KPO₂F₂(100) [Pnma], a half-occupied layer of F termination above PO₂, F, K, a half-occupied layer of F and K, from the bulk band edges by r2SCAN => ionization potential 8.6 eV
double perovskite LiSm₂OsO₆(001), a half-occupied layer of Sm₂O₂ termination above 2 O, LiOs, 2 O, Sm₂O₂ and 2 O, from the bulk band edges by r2SCAN (remark: 4f levels left out) => ionization potential 3.0 eV
La3WO6(BO3) [P63], (10-10) surface, ending in 2 O over O, from the bulk band edges by HSE06 => ionization potential 8.0 eV
SnSiS₃(100) [P2₁/c], a half-occupied layer of S termination above Si, from the bulk band edges by HSE06 => ionization potential 6.0 eV
spinel MnSc₂Se₄(100), a half-occupied layer of Mn termination above Sc₂Se₄, from the bulk band edges by r2SCAN => ionization potential 5.7 eV
strontium titanium oxide Sr₂Ti₆O₁₃ [C2/m], (100) surface plane, O termination above Sr, from the bulk band edges by r2SCAN+U => ionization potential 4.2 eV
Cs(C2HO4)(C2H2O4)·2H2O [P-1], (100) surface, ending in H (out of CsH2) over HO, from the bulk band edges by HSE06 => ionization potential 7.2 eV
Sc2S3 [C2/m], (131) surface, ending in Sc2S3 over Sc2S3, from the bulk band edges by r2SCAN => ionization potential 5.8 eV